initially clean W(110) with 21.2 H atoms added per nm², recoil ejection of H from the surface, outermost surface H, 2-fold coordinated to W, one run after a 2.985 eV kick straight out along the normal, lateral cell area 0.85 nm², 0 K by r²SCAN molecular dynamics → sphere-integrated magnetic moment on the H after 2.34 fs 0.00 Bohr magnetons, sphere-integrated magnetic moment on the H after 5.26 fs 0.00 Bohr magnetons, sphere-integrated magnetic moment on the H after 9.69 fs 0.30 Bohr magnetons, sphere-integrated magnetic moment on the H after 16.59 fs 0.36 Bohr magnetons, sphere-integrated magnetic moment on the H after 24.11 fs 0.38 Bohr magnetons